First-principles data

According to PBEsol, WTi₃C₄ [C2/m, No. 12] has a V/N of 9.9 Å^3/atom.
According to r²SCAN, Ti₄LiN₄ [I4/m, No. 87] has a density of 4.46 g/cc, a signed distance to the hull of all other phases (positive above) of 54 meV per atom, an E_coh of 6.06 eV atom⁻¹ and a total DOS at the Fermi energy of 0.35 per eV per atom.